crystal & space group & system & functional & remark & result \\
\hline
diamond cubic Si & Fd-3m & substitutional sulfur next to substitutional antimony, charge +1, atom: Sb with 3 Si at 2.55 Å and 1 S at 3.23 Å, part of the defect & HSE06 ΔSCF on r2SCAN geometries & such values missed their lab check, which had only other elements; one k-point can split like atoms by about 0.3 eV & Sb 3d XPS chemical shift vs. Sb on the Si site (q = +1) -0.97 eV \\
tetragonal rutile SnO$_{2}$ & - & substitutional antimony on the tin site next to an oxygen vacancy defect, charge +1, atom: Sb with 5 O at 2.07 to 2.13 Å, part of the defect & PBEsol ΔSCF on r2SCAN geometries & such values missed their lab check, which had only other elements & Sb 3d XPS chemical shift vs. Sb on the Sn site (q = +1) -1.01 eV \\